Compound	Case	Method	Remark	Result
Hf-site In near the a-HfO2/a-InGa3Zn2O8 interface	5.7 Å into the amorphous HfO2 from interface 2, at a site bonded to 7 O, Fermi level at the VBM of amorphous InGa3Zn2O8, against tetragonal In and hcp Hf	hybrid DFT (HSE06)	one site in one model; includes a wider rearrangement of the stack; a hybrid's energy for a metal is a doubtful reference; not checked against measurements	formation energy of the defect with charge q = -1 8.63 eV
SiH3 adsorbed at 4.0 N(CH3)2 nm⁻² precoverage on the Si-terminated tetragonal WSi2(112) surface	1.24 nm² cell	rev-vdW-DF2	this method missed its lab check on clean surfaces	ΔE_form (ref. SiH4(g) and H2(g)) -0.42 eV